When the Al_Pt + Pt_Al antisite pair in B20 PtAl (charge: 0) is calculated with r²SCAN, the defect formation energy E_form of a closely spaced antisite pair is 3.29 eV.